formula	symmetry	case	method	remark	result
Hf3Rh2CuGaAl2	Amm2, #38	(010) surface plane, 18.5 Å film	GGA-PBEsol	doubtful	mean density of states in a window of roughly ±0.2 eV centred on E_F 0.485 states/eV per atom
Hf2ZrZnP	Cmc21	-	GGA-PBEsol	-	calculated E_g 0.0 eV
Ti3Sn	Pm-3m, #221	Lu replacing Ti, 1 in 24	GGA-PBEsol	-	ΔE_sub 0.3 eV
Mg6Ag2Ga	P-3m1, #164	neutral antisite Ag on the Mg sublattice (next to 4 Ag, 3 Ga and 7 Mg), 36-atom cell, from the pure elements	GGA-PBEsol	-	E_f 0.3 eV